{"compound": "amorphous oxide with a metal composition of In:Ga:Zn = 2:1:3", "system": "O atom (neighbours Zn at 2.01 Å (which has 4 O), In at 2.13 Å (5 O), In at 2.16 Å (5 O), In at 2.23 Å (5 O); 2.6 Å from the defect) at an O vacancy holding two H (charge 0; as two H on metals; the missing O was bonded to 3 In and 1 Zn; nearest metals In at 2.0 Å, In at 2.1 Å, Zn at 2.5 Å, In at 2.6 Å and Zn at 3.2 Å)", "method": "LAK on r2SCAN geometries", "remark": "such values missed their lab check; a learned potential made the glass", "¹⁷O NMR quadrupolar coupling parameter C_Q [MHz]": -3.25, "asymmetry parameter η of the electric field gradient tensor": 0.32}
{"compound": "gas-phase protolysis Mo(CH2CHCH2)Cp(CO)2 + HBr → MoCpBr(CO)2 + CH3CHCH2", "method": "transition-state theory with Eckart tunneling on PBE0-D3(BJ)//ωB97X-D3(BJ)", "remark": "the same calculation in ωB97M-V missed its lab check on rates", "log₁₀[k∞(100 °C)/(cm³ molec⁻¹ s⁻¹)]": -20.6, "log₁₀[k∞(200 °C)/(cm³ molec⁻¹ s⁻¹)]": -19.1, "log₁₀[k∞(300 °C)/(cm³ molec⁻¹ s⁻¹)]": -18.1, "log₁₀[k∞(400 °C)/(cm³ molec⁻¹ s⁻¹)]": -17.4}
{"compound": "amorphous ternary oxide containing indium and gallium in a mole ratio of 1 to 1", "system": "O atom (neighbours Ga at 1.90 Å (which has 4 O), Ga at 1.94 Å (4 O), Ga at 2.03 Å (6 O), In at 2.38 Å (6 O); 3.9 Å from the defect) at an O vacancy (charge +2; the missing O was bonded to 3 Ga; nearest metals Ga at 2.2 Å, Ga at 2.2 Å, Ga at 2.8 Å, Ga at 2.9 Å and Ga at 3.5 Å), spectral broadening 1 eV, measured ZnO peak used as the energy calibration standard", "method": "r2SCAN with half a core hole", "remark": "such values missed their lab check; a learned potential made the glass", "O K-edge absorption onset at a cross section of 0.25 Mb [eV]": 532.97, "E_centroid (O K-edge XAS, 528–548 eV) [eV]": 538.95, "O K-edge NEXAFS peak position (1st of 2) [eV]": 535.3, "energy of the 2nd of 2 maxima in the oxygen K-edge X-ray absorption spectrum [eV]": 539.1}
{"compound": "Cu2O", "space_group": "Pn-3m, #224", "system": "Cl-H pair (Cl(O)–H(i)), charge -2, C1 symmetry, atom: the defect's H, with 4 Cu as neighbours", "method": "r2SCAN", "remark": "the structure may be metastable in r2SCAN", "largest eigenvalue of the on-site force-constant matrix (all other atoms held fixed) [eV/Å²]": 9.56, "on-site IFC (intermediate axis, other atoms fixed) [eV/Å²]": 4.86, "on-site force constant along the softest direction (all other atoms fixed) [eV/Å²]": 3.07, "harmonic zero-point energy difference (H minus D) [meV]": 66}